DFT results

The (0001) surface of Ni3AuBi8 (R-3) (3.7 Å thick) was studied in r2SCAN, where its E_surf equals 0.41 J/m2.

Li substituting for Au in Pt6AuGa (P4/mmm) (1 in 4) was studied in r2SCAN, where its D(E) averaged from about 0.4 eV below to about 0.4 eV above EF equals 0.794 states/eV per atom.

The (110) surface of Au4Ag3Al (P4/mmm) (8.4 Å thick) was studied in PBEsol, where its D(E) averaged from about 0.2 eV below to about 0.2 eV above EF equals 0.292 states/eV per atom.

Within r2SCAN+rVV10, the (110) surface of Rh8Pd (I4/mmm) (11.4 Å thick) is found to have a calculated bandgap of 0.00 eV.

Cu substituting for Cr in CrRhAs (P31m) (1 in 9) was studied in r2SCAN (remark: not the ground state), where its lattice parameter a equals 6.454 Å, its cell length c equals 3.713 Å, its avg. dopant–NN distance (11 neighbors) equals 2.812 Å and its relative change in volume per atom equals -0.692 %.

The (110) surface of Sc5PdNi4 (P4/mmm) (6.7 Å film) was studied in HSE06, where its WF equals 3.62 eV.

HfZrCoSi2 (I-4m2) was studied in r2SCAN, where its net spin moment equals 0.32 μ_B/atom.

Within HSE06, a neutral As vacancy in NpAsSe (P4/nmm) (24-atom supercell) (remark: doubtful) is found to have a net spin magnetic moment per cell of 30.6 μ_B.